According to PBEsol ΔSCF on r2SCAN+rVV10 geometries, a surface Al atom (bonded to 6 O; 0.7 Å below the adsorbate-free surface's top heavy atom) beside reacted SiCl4 (split into Cl3Si (on Al and O) and Cl (on Al)) on pristine α-Al<sub>2</sub>O<sub>3</sub>(0001) (adsorbate coverage of 0.73 per nm²) (remark: its lab check passed, but had no case like this; other products may be lower) has an aluminum 2p3/2 core-electron binding energy shift (ΔCEBE) from the same level in the substrate of 0.18 eV.